compound & case & method & Zr-F distance (center to ligand) [Å] & Zr-O distance [Å] & F-Zr-F angle [degrees] & F-Zr-O angle [degrees] \\
\hline
gaseous ZrF2(OH) & name: difluoro(hydroxo)zirconium & ωB97X-D3(BJ) & 1.923 & 1.916 & 120 & 120 \\